First-principles data

Ru3Zn2Si2 (No. 139); r²SCAN; rigidity modulus 98 GPa; tensile modulus 253 GPa
Nd7ThRu8O24 (Pmm2); r²SCAN; rigidity modulus 86 GPa; tensile modulus 228 GPa
Cs9AsTe3 (No. 221); r²SCAN+rVV10; rigidity modulus 5 GPa; tensile modulus 13 GPa
NaLi2Co4Ga5 (No. 129); r²SCAN+rVV10; rigidity modulus 23 GPa; tensile modulus 55 GPa
Ta2O5 (No. 15); r²SCAN; rigidity modulus 78 GPa; tensile modulus 198 GPa; vs experimental value: Ta2O5 (phase not stated): shear modulus 58 GPa (effective C44 of textured sputtered film, surface acoustic waves), Young's modulus 144 GPa (film, dual ion beam sputtered, after annealing)
Ba4Y3F17 (No. 148); r²SCAN; rigidity modulus 36 GPa; tensile modulus 94 GPa
HfZrO4 (P-4m2); r²SCAN; rigidity modulus 63 GPa; tensile modulus 171 GPa
KNaBaCu4O8 (Fmm2); r²SCAN+U; rigidity modulus 19 GPa; tensile modulus 53 GPa
Mn2Ti3SnO12 (No. 113); r²SCAN+U; rigidity modulus 117 GPa; tensile modulus 300 GPa
Cu2CdO4 (No. 70); r²SCAN; rigidity modulus 26 GPa; tensile modulus 69 GPa
OsSiAsP (No. 62); r²SCAN; rigidity modulus 126 GPa; tensile modulus 304 GPa
Cd2BeO3 (No. 36); r²SCAN; rigidity modulus 42 GPa; tensile modulus 115 GPa
RbPtTe (P213); r²SCAN; rigidity modulus 13 GPa; tensile modulus 35 GPa
Ga2GeTe2 (No. 164); r²SCAN+rVV10; rigidity modulus 20 GPa; tensile modulus 50 GPa
Nb2Be17 (C2/m); r²SCAN; rigidity modulus 147 GPa; tensile modulus 327 GPa; vs experimental value: Nb2Be17 (R-3m): Young's modulus 296 GPa (polycrystal, 298 K, dynamic); Nb2Be17 (hR19, R-3m): shear modulus 143 GPa
NaZr8TaC8Sb2 (No. 166); r²SCAN; rigidity modulus 92 GPa; tensile modulus 231 GPa
YbPtZnGa (No. 62); r²SCAN; rigidity modulus 31 GPa; tensile modulus 83 GPa
orthorhombic Y3Ge5; r²SCAN; rigidity modulus 47 GPa; tensile modulus 116 GPa
Ca5Ga6O14 (No. 8); r²SCAN; rigidity modulus 42 GPa; tensile modulus 110 GPa
SrCa3Lu8O16 (No. 6); r²SCAN; rigidity modulus 75 GPa; tensile modulus 188 GPa
Rb2SrTaO3F3 (No. 160); r²SCAN; rigidity modulus 35 GPa; tensile modulus 90 GPa
MgGa5O8 (No. 216); r²SCAN; rigidity modulus 69 GPa; tensile modulus 183 GPa
D022 NbPd3 (I4/mmm); r²SCAN; rigidity modulus 87 GPa; tensile modulus 229 GPa
Hf2Ta6C7 (No. 212); r²SCAN; rigidity modulus 185 GPa; tensile modulus 448 GPa